When MgHgTe$_2$ (space group #160) (gap: HSE06, wavelength: 589, thickness: 500) is calculated with r²SCAN with spin-orbit coupling, by independent particles and with the shift to HSE06's gap, at long wavelengths, the long-wave refractive index by independent particles with spin-orbit coupling is 2.85 and the long-wave birefringence by independent particles with spin-orbit coupling is 0.146.

When Ba3SiO5 (space group I4/mcm) (gap: HSE06, wavelength: 589, thickness: 500) is calculated with r²SCAN with spin-orbit coupling, by independent particles and with the shift to HSE06's gap, at long wavelengths, the long-wave refractive index by independent particles with spin-orbit coupling is 1.84 and the long-wave birefringence by independent particles with spin-orbit coupling is 0.009.

We ran r²SCAN with spin-orbit coupling, by independent particles and with the shift to HSE06's gap, at long wavelengths on chalcopyrite MgSiP$_2$ (space group #122) (gap: HSE06, wavelength: 589, thickness: 500) and found that its long-wave refractive index by independent particles with spin-orbit coupling is 2.77 and its long-wave birefringence by independent particles with spin-orbit coupling is 0.020.

When Ca$_2$Pt$_3$O$_8$ (space group #166) (gap: HSE06, wavelength: 589, thickness: 500) is calculated with r²SCAN with spin-orbit coupling, by independent particles and with the shift to HSE06's gap, at long wavelengths, the long-wave refractive index by independent particles with spin-orbit coupling is 2.21 and the long-wave birefringence by independent particles with spin-orbit coupling is 0.213.